Computed values

Compound  Symmetry  System  Method  Remark  Result
Mo$_2$Si  I4/mcm  Ta$_{Mo}$ center, 1-in-16 replacement  DFT-r2SCAN  -  unit-cell edge length a 5.942 Å; c-axis lattice parameter 4.937 Å; doped-site bond distance d$_{avg}$, averaged over the 15 nearest neighbours 2.932 Å; change in cell volume per atom 0.699 %
InAl$_2$As$_3$  Pmn2$_1$  -  PBEsol+D3  -  directionally averaged hole effective mass (harmonic mean) 0.344 m0
Ru5Co  R32  -  DFT-r2SCAN  -  density of states within about 0.4 eV of the Fermi energy 0.940 states/eV per atom
Y$_4$Co$_4$InGa  P4/m  -  DFT (LDA)  doubtful  magnetic moment per atom 0.1 Bohr magnetons per atom
zinc-blende MgSe  -  Ni$_{Mg}$ center, 1-in-27 replacement  PET-OMat-S+D3(BJ) (machine-learned potential)  -  energy of substitution 3.1 eV
Sc$_6$IrSb$_2$  P31m  V$_{Sc}^{0}$ center (12-fold site), 27-atom simulation cell  DFT-PBEsol  -  density of states within about 0.4 eV of the Fermi energy 0.979 states/eV per atom
CaMn$_2$NAs  Cmcm  Mn$_{Ca}^{0}$ center, 30-atom simulation cell  r2SCAN+rVV10  -  total spin magnetic moment of the cell 5 μB; largest single-site spin moment (m$_{max}$) 4.099 μB
(010)-oriented SrCa$_5$O$_6$ surface  C2/m  film 5.1 angstroms in thickness  rigid-ion Morse (force field)  -  surface energy 1.5 J/m²
La5AgZn4  P4/mmm  (110) surface, 5.3 Å film  DFT-r2SCAN  doubtful: the cells may differ in a second way, such as a distortion that only some of them made, so their differences needn't come from the stated change  surface energy 0.9 J/m²
(10-10)-oriented ordered InP$_{0.5}$Sb$_{0.5}$ surface  P-3m1  film 6.9 angstroms in thickness  PBEsol+D3(BJ)  doubtful: it includes the strain energy of another functional's geometry  surface energy 0.9 J/m²
(101)-oriented YTi$_2$S$_4$I surface  P4/mmm  film 8.3 angstroms in thickness  DFT-r2SCAN  doubtful: the cells may differ in a second way, such as a distortion that only some of them made, so their differences needn't come from the stated change  WF 4.8 eV
MgIr2Sn2  P-3m1  (0001) surface, 10.8 Å film  DFT-HSE06  -  WF 4.7 eV
HfNbSn$_2$S$_8$  P3m1  Sb$_{Sn}$ center (site 2 of 2), 1-in-6 replacement  rVV10  -  density of states within about 0.4 eV of the Fermi energy 0.272 states/eV per atom
FeSi  Pm-3m  Hf substituting for Fe, 1 in 16  DFT-PBEsol  -  density of states within about 0.4 eV of the Fermi energy 0.562 states/eV per atom; spin polarisation in the vicinity of the Fermi level 8.43 %; total spin magnetic moment of the cell 1.684 μB; largest single-site spin moment (m$_{max}$) 0.184 μB
famatinite Cu$_3$SbS$_4$  -  Te$_{Sb}$ center, 1-in-4 replacement  DFT (LDA)  doubtful: it includes the strain energy of another functional's geometry  energy of substitution 1.1 eV
Ba2Nb2O7  C2/m  (110) surface, 6.2 Å film  DFT-r2SCAN  -  conduction band minimum below the vacuum level 1.7 eV